{"formula": "HfNi2B2", "sg": "I4/mmm", "xc": "DFT (PBEsol)", "average volume per atom [A^3/atom]": 10}
{"formula": "SiP", "case": "neutral P-on-Si antisite in a sheet, 64-atom cell", "xc": "hybrid DFT (HSE06)", "electron work function [eV]": 4.4}